compound, symmetry, case, method, remark, result
reaction cod* → cyclo[CH2CH2CHCHCH2CHCHCH]* + H* on Si-terminated PtSi(011) (axes b < a < c), -, "cod: 1,5-cyclooctadiene", harmonic transition-state theory on rev-vdW-DF2, this method missed its lab check on barriers, log10 of the forward rate constant in s⁻¹ at 200 °C 2.1; log10 of the forward rate constant in s⁻¹ at 300 °C 3.9; log10 of the forward rate constant in s⁻¹ at 400 °C 5.1; base-10 logarithm of the reactive sticking coefficient at 300 °C 0.0
YAG (yttrium aluminum garnet), -, O-site P, r2SCAN with HSE06 band edges, the host's gap may be too narrow; this method missed its lab check, (0/+) thermodynamic transition level above the valence band edge 3.63 eV; (0/+) thermodynamic transition level below the conduction band edge 2.62 eV; (−/0) thermodynamic transition level above the valence band edge 3.89 eV; (−/0) thermodynamic transition level below the conduction band edge 2.36 eV
bare platinum(111), -, "reaction Hf(OtBu)4 → C16H35HfO4* + H* (by C-H scission; Hf(OtBu)4 = tetrakis(tert-butoxo)hafnium), 1.67 nm² cell", r2SCAN+rVV10, this method missed its lab check on barriers; its electronic state is in doubt, activation energy E_a referenced to the adsorbed state 0.67 eV; transition-state energy referenced to the reactants at infinite separation -2.12 eV
"TaN(10-11) surface reaction Ta(NH2)Cl* → Ta(NH)Cl* + H* (ε phase, N-terminated slab)", -, -, RPBE//rev-vdW-DF2, -, activation energy from the adsorbed reactant 0.97 eV
"fluorinated α-Al2O3(0001), with 15.3 bridging F per nm², after replacing 2.2 O per nm² by 2 F each", -, 1.37 nm² cell, r2SCAN+rVV10, "a rebuilt layer, which a real surface needn't reach", slab VBM vs. vacuum -9.02 eV; vacuum-aligned CBM energy of the slab -2.33 eV
"free-standing HfO2 slab (parent phase: polar orthorhombic Pca21, orientation: (011), cation layers: 8)", -, "polar axis c, with 1 × (3 O replaced by 2 N) on each face per 37 Å² cell", one-shot HSE06 on r2SCAN+rVV10 orbitals and geometries, not checked against measurements, total energy of the corresponding bulk phase relative to the bulk m-phase (P21/c) 71.9 meV per cation
amorphous SiO2 with 4.1×10¹⁴ OH/cm², -, "MoCl5 adsorbed on a full inhibitor layer of dichlorodimethylsilane (bound by SiMe2Cl2 + H* → SiC2H6Cl* + HCl; 2.8 per nm²), less one molecule per cell,, 1.45 nm² cell, gas at 10 Pa", transition-state theory on r2SCAN+rVV10, not checked against measurements; one patch of a glass that a learned potential made; the slab has a lower form; with estimated vibrations, "lg θ_eq for molecular adsorption at 400 °C, with no reactions considered -8.6"
a-InGaZnO4 (cooling rate 270 K/ps), -, "Ga atom (bonded to 4 O; 3.72 Å from the defect) at interstitial H (charge -1; as H on metal; nearest metals In at 1.8 Å, Zn at 2.1 Å, In at 2.8 Å, Ga at 3.1 Å and Zn at 3.3 Å)", r2SCAN, "not checked against measurements; a learned potential made the glass; usually not the lowest form at this charge; includes a lasting rearrangement of the glass; without the cell's charged background, about 0.2 eV higher per unit of positive charge; with the core hole its sign may differ", Ga 1s XPS binding energy shift (initial-state approximation) referenced to the mean of all Ga sites in the defect-free film 0.22 eV; defect-induced initial-state shift in the Ga 1s binding energy of the same atom 0.21 eV
tetragonal polymorph of HfO2 (P42/nmc) with silicon replacing 6.25% of the host cations, -, "clamped to the polar phase's (111) plane at -2% biaxial strain, in its own lowest orientation, one quasi-random Hf30Si2O64 cell", LDA, "not checked against measurements; the tetragonal cell is distorted, and is tetragonal only on average", pseudocubic short-axis length 4.990 Å; intermediate-length cell edge in the pseudocubic setting 5.031 Å; longest pseudocubic lattice constant 5.146 Å
a-HfO2/a-SiO2 between TiN(001) electrodes with 1.7 extra O atoms per nm², -, O atom (bonded to 2 Hf at 2.03 to 2.13 Å and 1 Ti at 2.08 Å; 2.8 Å from the defect's centre; 2.1 Å into the amorphous HfO2 from the electrode's outer plane) at an O vacancy (2.1 Å into the amorphous HfO2 from the electrode's outer plane) in a stack, r2SCAN ΔSCF, atoms' shifts narrowly missed their lab check; one small model of the interface; includes a wider rearrangement of the stack; atoms move off their sites, O 1s core-level shift (CLS) referenced to the same atom in the defect-free cell -0.05 eV
bare (0001) face of beta-Si3N4, -, "C atom (bonded to 3 H and Al) of intact adsorbed AlMe3, coverage 0.67 per nm²", r2SCAN+rVV10, "the surface is metastable, as it has a lower form; at best metastable, as a reacted form is lower", r(C-H) 1.09 Å; r(C-Al) 1.92 Å; vertical position with respect to the top non-H surface atom prior to adsorption 3.5 Å
amorphous In-Zn mixed oxide with a molar In-to-Zn ratio of 1:1, -, "Zn atom (bonded to 3 O and 1 H; to 4 O without the defect; 1.89 Å from the defect) at an O vacancy holding one H (charge +1; as H on metal; the missing O was bonded to 2 In and 1 Zn; nearest metals Zn at 1.9 Å, In at 1.9 Å, In at 2.1 Å, Zn at 3.4 Å and Zn at 3.5 Å)", r2SCAN, such values missed their lab check; a learned potential made the glass, ⁶⁷Zn C_Q 35.4 MHz; quadrupolar asymmetry 0.01
bare molybdenum(110), -, "reaction Mo(CO)6 → Mo(CO)5* + CO* at a full inhibitor layer of 1,3-dimethylimidazol-2-ylidene (bound by IMe → C5H7N2* + ½ H2; 2.6 per nm²), less one molecule per cell,, 1.54 nm² cell", r2SCAN+rVV10, "not checked against measurements; from a constrained structure, not a true saddle", "transition-state energy referenced to the reactants at infinite separation -4.97 eV; change in transition-state energy due to the inhibitor (inhibited − uninhibited, most favorable site on each) 0.35 eV"
"Al0.83Sc0.17N in the flat-layer P6_3/mmc-type hexagonal structure (planarity imposed), 4.17% of cation sites occupied by In", -, "stress-free, one quasi-random Al38Sc8In2N48 cell", r2SCAN+rVV10, -, effective coordination number of Al 4.5; mean Al bond length 1.965 Å; effective coordination number of In 4.9; mean In bond length 2.127 Å; effective coordination number of Sc 4.9; mean Sc bond length 2.094 Å
isolated Kr⁰–Au⁰ atom pair, -, "lowest electronic state found, relative to the separate atoms", scalar-relativistic r2SCAN, not checked against measurements, interatomic potential at 0.35 Å 9699.7 eV; interatomic potential at 0.4 Å 6691.4 eV; interatomic potential at 0.45 Å 4717.5 eV; interatomic potential at 0.5 Å 3353.8 eV; interatomic potential at 0.6 Å 1789.1 eV; interatomic potential at 0.7 Å 1035.7 eV
gaseous SiHBr2⁻, -, "singlet, anion of: dibromosilyl radical", ωB97X-D3(BJ), -, internuclear separation R(Si–H) 1.524 Å; Si–Br distance (center to ligand) 2.382 Å; θ_Br-Si-Br 99 degrees; Br-Si-H bond angle 92 degrees
β-Ga2O3, C2/m, "F on O's site, threefold (two octahedral Ga neighbors) O site, charge +1, no free-carrier scattering, 1e20 defects/cm³, 300 K, relaxation-time approximation", r2SCAN + T-matrix and Boltzmann transport, this method missed its lab check on dopants that give free carriers; the defect's scattering is probably a little low, phonon frequency at 50% cumulative lattice thermal conductivity 2.2 THz; phonon MFP Λ at κ_cum/κ_L = 50% 87 nm
"In-Ga-Zn oxide (amorphous, 3:2:1 metal atomic ratio)", -, "In atom (neighbours O at 2.10, 2.11, 2.14, 2.19, 2.20 and 2.33 Å; nearest metal Ga at 3.01 Å; 4.39 Å from the defect) at interstitial H (charge 0; as H on metal; nearest metals Zn at 1.7 Å, Zn at 2.3 Å, Ga at 2.9 Å, Ga at 3.2 Å and Ga at 3.3 Å)", HSE06 on r2SCAN geometries, a learned potential made the glass; the structure isn't a minimum in HSE06; this form is never the stable one in HSE06, N_s↑ − N_s↓ in the atom's PAW sphere 0.001 electrons; p-orbital spin population in the atom's PAW sphere 0.002 electrons; l = 2 spin population in the atom's PAW augmentation sphere 0.002 electrons
tetragonal copper dialuminide (CuAl2), I4/mcm, "(1 0 0)-oriented surface, outer planes as cut: Al2/Al2/Cu2/Al2 at depths of 0.0/1.1/2.1/3.0 Å, axes: 6.0 × 6.0 × 4.9 Å", r2SCAN+rVV10//rev-vdW-DF2, not checked against measurements; in this method the crystal is unstable against its neighbouring phases, surface energy per unit area (at mid-range chemical potentials) 1.41 J/m2
amorphous In-Zn mixed oxide with a molar In-to-Zn ratio of 1:3, -, "O atom (bonded to 1 In and 3 Zn; 3.03 Å from the defect) at an O vacancy holding two H (charge 0; as two H on metals; the missing O was bonded to 1 In and 3 Zn; nearest metals Zn at 1.9 Å, Zn at 2.1 Å, Zn at 2.2 Å, In at 2.3 Å and Zn at 3.0 Å)", HSE06 on r2SCAN geometries, such values missed their lab check; a learned potential made the glass, oxygen-17 quadrupolar coupling C_Q -1.65 MHz
surface step NiCl2* + H* → NiCl* + HCl* on the Al/Ni-terminated (110) face of NiAl, -, -, harmonic transition-state theory on rev-vdW-DF2, this method missed its lab check on barriers, "log10 of the forward rate constant in s⁻¹ at 200 °C, per site at unit coverages -1.8; log10 of the forward rate constant in s⁻¹ at 300 °C, per site at unit coverages 1.0; log10 of the forward rate constant in s⁻¹ at 400 °C, per site at unit coverages 3.0; log10 of the reverse rate constant in s⁻¹ at 300 °C, per site at unit coverages 10.7"
(111) face of bare copper, -, "ordered monolayer of the amine C18H39N (R-NH2 → RNH2*, R = octadecyl), 3.64 molecules per nm², 1 per cell", rev-vdW-DF2, not checked against measurements, "monolayer formation energy per molecule from the uncoated substrate and the vapor (negative values favorable) -2.05 eV; ΔE_rxn per unit area (vs uncoated surface + gas, negative if exothermic) -7.5 eV/nm²; surface work function prior to functionalisation 5.07 eV"
an isolated pair of neutral He and W atoms, -, "lowest electronic state found, classical scattering by the repulsive part of the potential, by centre-of-mass energy", scalar-relativistic LDA, not checked against measurements, momentum-transport cross section for collisions at 100 eV 1.71 Å²; momentum-transport cross section for collisions at 300 eV 0.899 Å²; momentum-transport cross section for collisions at 1000 eV 0.388 Å²; momentum-transport cross section for collisions at 3000 eV 0.156 Å²
isolated F⁰–Ge⁰ atom pair, -, "lowest electronic state found, spin-unrestricted", scalar-relativistic r2SCAN, -, ⟨S²⟩ value at R = 1 Å 0.76; ⟨S²⟩ value at R = 1.1 Å 0.76; ⟨S²⟩ value at R = 1.2 Å 0.76; ⟨S²⟩ value at R = 1.3 Å 0.76; ⟨S²⟩ value at R = 1.4 Å 0.76; ⟨S²⟩ value at R = 1.5 Å 0.76